Calculated properties

pristine p(2×2)-reconstructed Si(100) with buckled dimers, surface Si atom (bonded to 3 Si, and to O of the adsorbate; 0.3 Å below the adsorbate-free surface's top heavy atom; one of 2 alike) beside reacted acetylacetone (enol) (split into C5H7O (on Si) and OH (on Si)), coverage 0.85 per nm² by HSE06 ΔSCF on r2SCAN+rVV10 geometries (remark: other products may be lower) => Si 2p3/2 core ionization energy (relative to the vacuum level of the surface with no adsorbate, calibrated using one experimental peak) 105.14 eV, Si 2p3/2 chemical shift referenced to the substrate's own Si 2p3/2 line 0.84 eV
trimethylsilylated α-cristobalite SiO2(101) (2.4 OSiMe3/nm², 2.4 OH/nm²), surface Si atom (bonded to O and 2 C, and to O of the adsorbate; 1.3 Å below the adsorbate-free surface's top heavy atom) beside reacted CO2 (turned into C2H3O2 (with CH3 from the slab, on Si)), coverage 0.61 per nm² by HSE06 ΔSCF on r2SCAN+rVV10 geometries (remark: its lab check passed, but had no case like this; one of several forms of this termination; other products may be lower) => Si 2p3/2 core ionization energy (relative to the vacuum level of the surface with no adsorbate, calibrated using one experimental peak) 107.13 eV, Si 2p3/2 chemical shift referenced to the substrate's own Si 2p3/2 line -0.74 eV